B2GP-PLYP-D3(BJ)//ωB97X-D3(BJ) predicts that the gas-phase dissociation SiF2(NEtMe) → SiF2 + NEtMe (remark: not checked against measurements) has a ΔE_diss(0 K) of 2.08 eV.